Simulation summary

compound & space group & theory & remark & enthalpy of formation [eV per atom] \\
\hline
TiTaPb2O6 & Fm-3m, no. 225 & DFT (PBE) & doubtful: it includes the strain energy of another functional's geometry & -2.16 \\
GeBiSbSe4 & I-4m2, no. 119 & DFT (PBE) & - & -0.19 \\
AlGa5As3Sb3 & R3, no. 146 & revPBE & doubtful: it includes the strain energy of another functional's geometry & -0.22 \\
In2B3N3As2 & R3m, no. 160 & rVV10 & - & 0.19 \\